DFT results

YNi3Be2 (P6/mmm), pair: Be Ni by PET-OMATPES, in a cluster expansion on structures that the potential relaxed and DFT didn't -> order–disorder Tc (MLIP cluster expansion) 3500 K, antisite fraction at 1000 K from an MLIP-based cluster expansion 0.2 %, chemical ordering energy from a cluster expansion fitted to a machine-learning potential 168 meV atom⁻¹
GaAsH2Cl2 (Pmmn) by the Bethe-Salpeter equation (on r2SCAN's bands) -> Bethe-Salpeter binding energy Eb of the first singlet exciton 0.768 eV, energy offset ΔE of the lowest optically bright exciton from the lowest singlet state 4 meV, total oscillator strength f_tot of the first bright exciton 5.05 per nm³, polarization-maximized oscillator strength of the lowest bright excitonic transition 15.2 per nm³, E(S1) − E(T1) 200.1 meV